{"formula": "HfZrO4", "sg": "Pmmn", "case": "(100) surface, 3.6 Å film", "xc": "MACE-MPA-0 (machine-learned potential)", "surface energy [J/m²]": 0.82}
{"formula": "trigonal GaVGe₂", "sg": "P3m1, no. 156", "xc": "PET-OMat-S (machine-learned potential)", "shear modulus (Hill average) [GPa]": 12.10, "Young's modulus (Hill average) [GPa]": 34.01, "elastic constant C11 [GPa]": 85.64, "elastic constant C12 [GPa]": 69.43, "elastic constant C13 [GPa]": 29.61, "elastic constant C33 [GPa]": 112.7}
{"formula": "rhombohedral HgIn", "sg": "R-3m, no. 166", "case": "V(Hg)⁰ center, 32-atom cell, Hg-rich growth conditions", "xc": "DFT (PBE)", "remark": "doubtful", "formation energy [eV]": 0.22}
{"formula": "orthorhombic V₂RuCoSi₂(100) slab", "sg": "Pmn2₁, no. 31", "case": "film 5.5 angstroms in thickness", "xc": "RPBE", "work function [eV]": 4.33}